First-principles data

optB88-vdW//rev-vdW-DF2 run on reaction Mo(N(CH3)2)(NH)* → Mo(N(CH3)2)N* + H* on Mo/N-terminated β-Mo2N(001) (remark: the same calculation in rev-vdW-DF2 missed its lab check) finished: energy barrier for the surface reaction from the adsorbed initial state = 1.28 eV
DD-PBE0 on HSE06 geometries run on beta-Si3N4, Sn dopant on a Si site, charge -1, spin 1/2, about Cs symmetry, nucleus: Si with 4 N at 1.68 to 1.76 Å, 3.07 Å from the atom with the most spin, mean of 2 alike (remark: this charge is never the stable one; the isotropic part lacks core polarization) finished: isotropic hyperfine constant a(²⁹Si) = 7.33 MHz, A_dip(²⁹Si) (A∥ = A_iso + 2A_dip) = -0.47 MHz